- freestanding (100)-oriented Hf$_{0.5}$Zr$_{0.5}$O$_{2}$ thin film 6 cation layers thick, cut from the ferroelectric orthorhombic Pca2_1 phase, c-axis polarization, alternating hafnium and zirconium planes, uncovered surfaces: one-shot HSE06 on r2SCAN+rVV10 orbitals and geometries (remark: not checked against measurements; the k-mesh can miss a band edge) ionisation energy of the positively polarised face 8.16 eV, ionisation energy at the polarisation's negative face 8.35 eV, depth of the conduction band minimum below the vacuum level of the positive polar face 3.04 eV, χ (P⁻ surface) 3.23 eV, computed bandgap energy (counting any surface states) 5.12 eV
- substrate-free HfO$_{2}$ film 5 cation layers thick, cut parallel to the (110) plane of the monoclinic P21/c crystal, clean surface: HSE06 on r2SCAN+rVV10 geometries (remark: not checked against measurements; the k-mesh can miss a band edge) depth of the valence band maximum below the higher of the two surface vacuum levels 6.35 eV, ionization energy of the surface with the lower vacuum level 6.32 eV, electron affinity (EA) at the higher-vacuum-level face 1.61 eV, depth of the conduction band minimum below the lower of the two surface vacuum levels 1.57 eV, computed bandgap energy (counting any surface states) 4.74 eV
- a free-standing (100) film of 6 cation layers cut from polar orthorhombic (Pca21) ZrO2, polar axis c, bare: HSE06 on r2SCAN+rVV10 geometries (remark: not checked against measurements; the k-mesh can miss a band edge) mean IE of the two faces 8.30 eV, E$_{ea}$ averaged over the two sides 3.19 eV, computed bandgap energy (counting any surface states) 5.10 eV